Simulation summary

Formula	System	Functional	Remark	Substitution energy (N taken from gaseous NH3 minus 3/2 H2, Cu returned to solid Cu) [eV]
N in place of one Cu atom 3.7 Å below the Cu(110) surface	N relaxes off the site	RPBE on rescaled rev-vdW-DF2 geometries	the same calculation in rev-vdW-DF2 missed its lab check on pure metals	3.81